Computed values

With RPBE + transition-state theory with a kT/h prefactor, we obtain for a regular Si-O bond near the interface of amorphous SiO2 on amorphous InGaZnO4 (0.1 Å into the amorphous InGaZnO4 from interface 2, total charge 0, reaction: Si-O + H2O → Si-OH + H-O) (remark: one path at one site in one model; not checked against measurements) a log10(k_f/s⁻¹) with zero-point energy correction at 125 °C of -2.6 and a log10(k_f/s⁻¹) with zero-point energy correction at 400 °C of 4.0.
With harmonic transition-state theory on RPBE//rev-vdW-DF2, we obtain for NH3(ads) → NH2(ads) + H(ads) on Mo(110) at a CO precoverage of 12.5 nm⁻² (1.12 nm² cell) (remark: any barrier to entering the layer is left out) a log₁₀ of the reaction probability per gas-surface collision at 300 °C, without blocking by the layer of -16.7.
Calculations on interstitial B at the coincidence interface of Si-terminated NiSi2(111) with Ti-terminated TiN(111) (one solute atom per 0.88 nm², matched at 7:12 surface cells, rotated by 10.9°, TiN strained by -2.8% and -2.8%) with DFT (PBEsol) (remark: the same calculation in r2SCAN missed its lab check; an idealized interface, with no sites tried inside the TiN; the conductor would break within itself first; a host atom has crossed to the other face) yield a Rice-Wang change in cleavage work per impurity atom (negative when embrittling), impurity left on the TiN side of the cleaved interface of -0.05 eV.
Calculations on Gd,Sc-codoped polar orthorhombic (Pca2_1) HfO2 with Gd on 3.12% and Sc on 3.12% of the cation sites and compensating vacancies on 1.56% of the O sites (stress-free, one quasi-random Hf30GdScO63 cell) with HSE06 hybrid DFT (remark: not checked against measurements) yield an a-axis length of 5.251 Å, a cell length b of 5.048 Å and a unit-cell edge c of 5.086 Å.
With ωB97M-V/SMD//B3LYP-D4, we obtain for the second intermediate in the aqueous cleavage of the Si-F bond of SiH3-F by water (3 further explicit waters, in pure water, associative path; at this point: adduct) a Si-F WBO (bond to leaving group) of 0.42, a net atomic charge of the silicon centre from intrinsic atomic orbitals of 1.07 e, an IAO atomic charge on the departing F atom of -0.70 e and a Wiberg bond index (WBI) for the new Si-O bond of 0.46.
Calculations on the reaction Si-F + H2O → Si-OH + HF of one molecule with one Si-F bond in amorphous Si36F8O68 representing fluorosilicate glass (SiOF) with 7 at.% F (at one 1.58 Å bond picked as typical, with the attacked Si bonded to F at 1.58, O at 1.60, O at 1.62 and O at 1.62 Å, and the leaving F to 1 Si) with rev-vdW-DF2 on r2SCAN+rVV10 geometries (remark: barely checked against measurements; the glass is a bond-switching model; probably about 0.2 eV too low, to judge by coupled cluster on molecules) yield an E_TS (vs. free gas + empty glass) of 0.91 eV and an activation energy E_a from the lowest-energy pre-reaction state at the bond of 1.30 eV.
Calculations on CH2CNH on the Si-terminated IrSi(011) surface (axes b < a < c) with detailed balance with unit sticking on optB88-vdW//rev-vdW-DF2 (remark: the same calculation in rev-vdW-DF2 missed its lab check on binding energies) yield a log10 k_des (s⁻¹) at 200 °C of -5.3, a log10 k_des (s⁻¹) at 300 °C of -1.1 and a log10 k_des (s⁻¹) at 400 °C of 1.8.
With r2SCAN+rVV10, we obtain for Nb-doped m-Hf0.5Zr0.5O2 (space group P21/c), 12.5% Nb and 3.12% charge-compensating vacancies on the cation sites (stress-free, one quasi-random Zr14Hf13Nb4O64 cell) a mean net Bader charge of Nb of 2.85 e, a mean net Bader charge of Hf of 2.72 e, a mean net Bader charge of Zr of 2.68 e and a mean net Bader charge of O of -1.32 e.